Simulation summary

r2SCAN gives Ca2AuAs2 in C2/m a D(E_F) of 0.048 per eV per atom.
r2SCAN predicts that NiCoSe4 in P21/c has a mean Bader effective charge Q_B of Ni of 0.61 e, a mean Bader effective charge Q_B of Co of 0.59 e and a mean Bader effective charge Q_B of Se of -0.30 e.
r2SCAN gives Zr5Ni2Al in I4/mmm a net magnetic moment μ of 0.0 μB per atom.
r2SCAN+rVV10 predicts that CsVS3 in P-1 has an energy above the ground-state hull of 13 meV/atom, an E_coh of 4.18 eV atom⁻¹ and a theoretical density of 3.46 g/cm3.
r2SCAN gives Y8CuAl2 in C2/m a single-crystal elastic constant C11 of 62.5 GPa, a single-crystal elastic constant C12 of 38.5 GPa, a single-crystal elastic constant C13 of 31.0 GPa, a single-crystal elastic constant C22 of 91.0 GPa, a single-crystal elastic constant C23 of 36.8 GPa and a single-crystal elastic constant C33 of 72.9 GPa.
Experimentally, Cu2S (phase not stated) has a Debye temperature of 145 K. r2SCAN predicts that Cu2S in Pnma has a ratio of bulk to shear moduli (K/G) of 3.17, a speed of longitudinal sound waves of 4.04 km s⁻¹, a transverse sound velocity of 1.90 km s⁻¹, a mean sound velocity v_m of 2.14 km s⁻¹, a θ_D of 258 K and a κ_L,min of 0.71 W/(m K).
r2SCAN predicts that Pr2O2(CN2) in P-3m1 has a mean Bader effective charge Q_B of Pr of 2.20 e, a mean Bader effective charge Q_B of C of 1.73 e, a mean Bader effective charge Q_B of O of -1.41 e and a mean Bader effective charge Q_B of N of -1.65 e.
r2SCAN gives SrCo3Si2 in P6/mmm a mean Bader effective charge Q_B of Sr of 1.30 e, a mean Bader effective charge Q_B of Co of -0.51 e and a mean Bader effective charge Q_B of Si of 0.12 e.